First-principles data

MnNiRh4Ga2 [No. 123] / DFT (r2SCAN) / rigidity modulus 101 GPa / Young's modulus 261 GPa / Poisson's coefficient ν 0.29 / calculated density 10.3 g/cm3 / bulk modulus −V(∂P/∂V) 211 GPa / universal elastic anisotropy (A_U) 0.31
ScNiZn2 [No. 63] / DFT (r2SCAN) (remark: metallic, and in good metals electrons carry most of the heat) / Pugh's ratio B/G 3.40 / longitudinal speed of sound 4.84 km/s / S-wave velocity V_S 2.22 km/s / average acoustic velocity 2.51 km/s / θ_D 302 K / glass limit of κ_lat 0.85 W/mK
La2SnSe [Cmcm] / r2SCAN+rVV10 / abs. cross section per particle volume (small sphere in water, 400–700 nm) 21 μm²/μm³ / abs. cross section per particle volume (small sphere in water, 700–1350 nm) 10 μm²/μm³
Ca2Ga3Ge [Pmm2] / DFT (r2SCAN) / V/N 23 Å³/atom